Calculated properties

[HSE06] Hf2Co2Zn (#71) (remark: doubtful: it includes the strain energy of another functional's geometry): ΔHf = -0.08 eV/atom
[GGA-PBEsol] RbO4I (I41/a), (001) surface, 6.5 Å film: surface energy γ = 0.14 J/m^2
[HISS] GdFe2B2 (I4/mmm), (100) surface, 7.2 Å film: WF = 4.19 eV
[r2SCAN+D4] Cd3ZnSe4 (Amm2), neutral Se vacancy (next to 2 Cd and 2 Zn), 32-atom cell: calculated widest DOS gap near the Fermi level EF = 1.355 eV, calculated highest occupied to lowest unoccupied eigenvalue gap = 1.355 eV